{"formula": "orthorhombic Fe3C(110) on top of trigonal Mg3Sb2(10-11)", "xc": "r2SCAN+rVV10", "remark": "this method failed a lab check: work of separation", "work of separation [J/m²]": 1.64}
{"formula": "trigonal SnSe2(0001) on top of cubic OsSi(100)", "xc": "r2SCAN+rVV10", "work of separation [J/m²]": 1.41, "shortest distance across [Å]": 2.41, "interface dipole [eV]": 0.54}
{"formula": "monoclinic MgWO4(11-1) on top of tetragonal AgInTe2(001)", "xc": "r2SCAN+rVV10", "work of separation [J/m²]": 0.27, "shortest distance across [Å]": 2.37, "interface dipole [eV]": 0.40}
{"formula": "R-3 ZnPtF6(01-12) on I4122 CdAs2(100)", "xc": "r2SCAN+rVV10", "work of separation [J/m²]": 0.36, "shortest distance across [Å]": 2.24, "interface dipole [eV]": 2.14}
{"formula": "cubic Pt(100) on top of tetragonal Cu2ZnGeTe4(001)", "xc": "r2SCAN+rVV10", "remark": "this method failed a lab check: work of separation", "work of separation [J/m²]": 2.49}
{"formula": "Bi(0001)/Ti-terminated Ti3SiC2(0001) (312 MAX type) stack", "xc": "r2SCAN+rVV10", "work of separation [J/m²]": 1.84, "work of adhesion (at most twice the metal's surface energy) [J/m²]": 0.62, "contact angle [degrees]": 0, "spacing [Å]": 2.43}
{"formula": "Ca(111)/Mo2C(110) (ζ-Fe2N type) stack", "xc": "r2SCAN+rVV10", "work of separation [J/m²]": 2.47, "work of adhesion (at most twice the metal's surface energy) [J/m²]": 1.12, "contact angle [degrees]": 0, "spacing [Å]": 1.92}
{"formula": "orthorhombic NiGe(001) on top of tetragonal HfO2(100)", "xc": "r2SCAN+rVV10", "remark": "this method failed a lab check: work of separation", "work of separation [J/m²]": 1.48}
{"formula": "cubic Au(110) on top of cubic Sc2O3(110)", "xc": "r2SCAN+rVV10", "remark": "this method failed a lab check: work of separation", "work of separation [J/m²]": 0.96}
{"formula": "hexagonal NbAu2(10-11) on top of orthorhombic ZnGeN2(120)", "xc": "r2SCAN+rVV10", "remark": "this method failed a lab check: work of separation", "work of separation [J/m²]": 2.44}
{"formula": "cubic Ba2MgWO6(100) on top of rhombohedral CuGaO2(01-12)", "xc": "r2SCAN+rVV10", "work of separation [J/m²]": 1.60, "shortest distance across [Å]": 1.99, "interface dipole [eV]": -0.79}
{"formula": "In(101)/W-terminated WC(0001) (tungsten carbide type) stack", "xc": "r2SCAN+rVV10", "work of separation [J/m²]": 2.85, "work of adhesion (at most twice the metal's surface energy) [J/m²]": 1.03, "contact angle [degrees]": 0, "spacing [Å]": 2.44}